First-principles data

Calculations on Mg4YCu2 in #166 with SevenNet-0 (machine-learned potential) (remark: doubtful: it relaxed to a cell whose proportions differ from the given one's by over 8%; without LO-TO splitting) yield a maximum zone-center phonon frequency (no LO-TO splitting) of 265 cm-1. With MS-PBEl, we obtain for the (10-11) surface of CaMg3 in #194 (11.8-Å-thick slab) a work function φ of 3.36 eV. With DFT (PBEsol), we obtain for a (11-20) film of MgHfAs2 (about 8 Å thick (on the ordered crystal's own axes), with P for the outermost As) a ⟨dNN⟩ of 2.537 Å, a height difference Δz between the highest and lowest atoms of 5.946 Å and a dNN between a substituted site and the rest of the film of 2.510 Å. Calculations on a free-standing 2D crystal of HfSeHBr in #160 (1L nanosheet) with r2SCAN+D3(BJ) yield a theoretical Eg^dir of 2.566 eV. With DFT (PBEsol), we obtain for the (100) surface of CoPt4Ni4 in #139 (4.0-Å-thick slab) a DOS within ~0.2 eV of EF of 1.687 states/eV per atom, a spin polarisation of the electronic states near the Fermi level of -70.94 % and a maximum spin magnetic moment on a single atom of 2.061 μB. Calculations on ZrPdTe4 in P-3m1 with rMGGAC yield a DOS within ~0.4 eV of EF of 0.327 states/eV per atom. With N12, we obtain for a sheet of In4Se3S in Pm (2 layers) (remark: doubtful) a CBM depth below vacuum of 4.47 eV. Calculations on Ag5PdAl in #1 with WC yield a DOS within ~0.4 eV of EF of 0.312 states/eV per atom. With r2SCAN meta-GGA, we obtain for the (100) surface of MoNi2Si2 in #127 (6.7-Å-thick slab) a DOS within ~0.2 eV of EF of 0.580 states/eV per atom. Calculations on the neutral Hf vacancy (V_Hf) (site 2 of 3) in ordered Hf0.6Zr0.4N in #8 (calculated in a cell of 30 atoms) with r2SCAN-L yield a DOS within ~0.4 eV of EF of 0.305 states/eV per atom. Calculations on the (010) surface of MnFe4Ni in #38 (7.1-Å-thick slab) with DFT-LDA (remark: doubtful: it includes the strain energy of another functional's geometry) yield a surface energy γ of 3.24 J m⁻². With r2SCAN meta-GGA, we obtain for a neutral interstitial O atom (O_i) in Ag2CuAlSe4 in #82 (calculated in a cell of 32 atoms) a DOS within ~0.4 eV of EF of 0.618 states/eV per atom. Calculations on SrTeSe in #9 with AFQMC yield an atomization energy per atom of 3.603 eV per atom. Calculations on delafossite ScAgO2 with HSE06 hybrid DFT yield a theoretical Eg^dir of 4.164 eV. Calculations on the (10-10) surface of PdNiCu2 in R-3m (6.0 Å film) with DFT (PBEsol) (remark: doubtful) yield a spin polarisation of the electronic states near the Fermi level of -41.90 %. With HSE06 hybrid DFT, we obtain for the neutral Cs vacancy (V_Cs) (6-fold site) in glaserite-type Cs3NaMo2O8 (calculated in a cell of 28 atoms) (remark: doubtful: the run may have ended in a false, metastable or unconverged electronic or spin state) a theoretical maximum bandgap in the neighbourhood of the Fermi energy of 4.284 eV and a maximum spin magnetic moment on a single atom of 0.323 μB. With HISS, we obtain for the (11-20) surface of SrTiSn3 in #194 (6.9-Å-thick slab) a work function φ of 4.27 eV. With RS-DDH, we obtain for Cr incorporated on the Te sublattice (Cr_Te) in paratellurite (TeO2) (on 1 of 8 sublattice sites) (remark: doubtful) a theoretical gap between the highest occupied and lowest unoccupied levels of 3.148 eV. With HSE06 hybrid DFT, we obtain for the (11-20) surface of NaAcPo2 in #166 (9.6-Å-thick slab) a valence band maximum below the vacuum level of 4.78 eV. With HSE06 hybrid DFT, we obtain for Ba4As2ClI in P2/m a cell length a of 8.313 Å, a lattice constant b of 4.796 Å and a lattice parameter c of 8.482 Å. With HSE06 hybrid DFT, we obtain for Cu3VSSe3 in R3m a heat of formation of -0.64 eV per atom. With SOGGA, we obtain for Ag incorporated on the Si sublattice (Ag_Si) in pyrite-type SiN2 (on 1 of 16 sublattice sites) a M_tot per cell of 0.999 μB and a maximum spin magnetic moment on a single atom of 0.294 μB. Calculations on a neutral interstitial H atom (H_i) in In2AlN2As in #156 (24-atom supercell, referenced to the pure elements) with OFR2 (remark: doubtful: it includes the strain energy of another functional's geometry) yield an E_f of 0.68 eV. With DFT (PBEsol), we obtain for the (10-10) surface of Mg2In7 in #162 (10.3-Å-thick slab) a surface energy γ of 0.59 J m⁻².